BeCO<sub>3</sub> (space group P6<sub>3</sub>/m) by r²SCAN+rVV10 => magnetic moment 0.00 μB per atom